compound; symmetry; system; functional; result
hcp Ir; P63/mmc; -; vdW-DF3-opt1; lowest optical phonon frequency at Γ (imaginary shown as negative) 124.4 cm-1
trigonal Zn2HgCd5S8; No. 156; -; PET-OMAD-S (machine-learned potential); "lowest optical phonon frequency at Γ (imaginary shown as negative) 19.06 cm-1; mean phonon thermal conductivity κ_ph at a temperature of 300 K 2.757 W/m-K; κ_ph(300 K) perpendicular to the c axis 3.265 W/m-K; c-axis phonon thermal conductivity κ_ph at T = 300 K 1.741 W/m-K; direction-averaged lattice contribution to the thermal conductivity at 300 K with every element isotopically pure 2.820 W/m-K"
cubic FePd7; No. 225; -; MACE-MPA-0 (machine-learned potential); lowest optical phonon frequency at Γ (imaginary shown as negative) 62.01 cm-1
rhombohedral Ga2CuLa; No. 166; using the LaAuGa2 cell parameters; r2SCAN; lowest optical phonon frequency at Γ (imaginary shown as negative) 85.83 cm-1
trigonal MgRbSbCl6; No. 149; -; PET-OMat-S (machine-learned potential); lowest optical phonon frequency at Γ (imaginary shown as negative) 36.85 cm-1
monoclinic Cu2ThK2S4; No. 12; at 6 GPa; N12; lowest optical phonon frequency at Γ (imaginary shown as negative) 86.65 cm-1
Lu2O2Te; P-3m1; -; MACE-MPA-0 (machine-learned potential); lowest optical phonon frequency at Γ (imaginary shown as negative) 85.54 cm-1
orthorhombic Ge3Si3C2; No. 25; at 4.5 GPa; r2SCAN; lowest optical phonon frequency at Γ (imaginary shown as negative) 91.49 cm-1
tetragonal CuPt2Mg3; No. 123; -; HSE06; lowest optical phonon frequency at Γ (imaginary shown as negative) 74.33 cm-1
wurtzite GaAs; P63mc; -1.5% biaxial strain in the (11-20) plane; r2SCAN; lowest optical phonon frequency at Γ (imaginary shown as negative) 57.37 cm-1
D022 MoNi3; I4/mmm; -; PBEsol; lowest optical phonon frequency at Γ (imaginary shown as negative) 197.7 cm-1
LiMgPtBi; F-43m; -; rev-vdW-DF2; lowest optical phonon frequency at Γ (imaginary shown as negative) 75.97 cm-1
La2PtTe; R-3m; -; r2SCAN; lowest optical phonon frequency at Γ (imaginary shown as negative) 69.57 cm-1
trigonal Ga2Au2MgSr; No. 164; -; PBEsol; lowest optical phonon frequency at Γ (imaginary shown as negative) 56.92 cm-1
tetragonal Al2ZnPtY; No. 107; -; HSE06; lowest optical phonon frequency at Γ (imaginary shown as negative) 83.75 cm-1
monoclinic SrGeNb2O8; No. 12; -3% isotropic strain within the (001) plane; N12; lowest optical phonon frequency at Γ (imaginary shown as negative) 51.05 cm-1
tetragonal CaC4Se4; No. 141; -; r2SCAN; "lowest optical phonon frequency at Γ (imaginary shown as negative) -31.58 cm-1; average ε_∞ 6.598; directionally averaged long-wavelength refractive index 2.569"
tetragonal Ga4AsPSb2; No. 82; uniaxial strain ∥ [100]: +1%; PBEsol; lowest optical phonon frequency at Γ (imaginary shown as negative) 63.30 cm-1
chalcopyrite InCuS2; No. 122; +3% (001) biaxial strain, out-of-plane dimension fixed; SOGGA; lowest optical phonon frequency at Γ (imaginary shown as negative) 73.69 cm-1
tetragonal Fe2Sr2OS2Cl2; No. 139; uniaxial strain ∥ [001]: +2%; MACE-MPA-0 (machine-learned potential); lowest optical phonon frequency at Γ (imaginary shown as negative) -42.34 cm-1
Na2Li2BaP2; R-3m; -; PET-OMAD-S (machine-learned potential); lowest optical phonon frequency at Γ (imaginary shown as negative) 81.98 cm-1
CS14; R-3m; -; HSE06+D3; lowest optical phonon frequency at Γ (imaginary shown as negative) 27.17 cm-1
ScGaO3; P63/mmc; -; PBEsol; lowest optical phonon frequency at Γ (imaginary shown as negative) 110.7 cm-1
WMoO6; R3m; at 4 GPa; PBEsol; lowest optical phonon frequency at Γ (imaginary shown as negative) -80.95 cm-1